DFT results

Compound & Space group & Case & Theory & Remark & Result \\
\hline
Hf$_{2}$ZrTiN$_{4}$ & P2/m & ε$_{biax}$ = -1% in the (100) plane & MACE-MPA-0 (machine-learned potential) & - & volume per atom 11.3 Å³ per atom \\
Nb2Zr2N3 & I4/mmm & +2.4% uniaxial strain along [110] & AM05 & - & volume per atom 12.7 Å³ per atom \\
La$_{2}$PdCuSi$_{4}$ & Amm2 & - & PET-OMat-S (machine-learned potential) & - & heat of formation -0.56 eV per atom \\
Ta5TiC6 & C2/m & +1.5% biaxial strain in the (001) plane & DFT-PBEsol & - & DOS within ~0.4 eV of E$_{F}$ 0.319 states/eV per atom; strain energy per atom 9.395 meV/atom; average of the two in-plane principal stresses (tension taken as positive) 9.227 GPa \\
SbGaSe$_{2}$Te & P3m1 & - & rev-vdW-DF2 & - & heat of formation -0.25 eV per atom \\
GaAl$_{2}$PAs$_{2}$ & I$\bar{4}$m2 & ε$_{biax}$ = +3% in the (001) plane & PBE+D3(BJ) & without LO-TO splitting & highest phonon wavenumber at q = 0 (without LO–TO splitting) 398 cm-1 \\
cubic hafnium oxide & Fm$\bar{3}$m & - & DFT-PBE & - & electron effective mass m* 0.85 mₑ \\
TiWO$_{5}$ & Amm2 & ε = +1.6% along [010], all other strain components zero & BLYP & - & DOS within ~0.2 eV of E$_{F}$ 0.084 states/eV per atom; strain energy per atom 3.764 meV/atom; uniaxial stress σ (positive in tension) 5.490 GPa \\